Simulation summary

LiHS in Ama2, Pb substituting for Li, 1 in 16 / DFT (PBEsol) / total magnetic moment per cell: 1 μ_B / largest on-site spin moment: 0.179 μ_B
cubic manganese hexafluorozirconate, Sc_Zr, 1 in 4 / DFT (PBEsol) / total magnetic moment per cell: 19 μ_B / largest on-site spin moment: 4.485 μ_B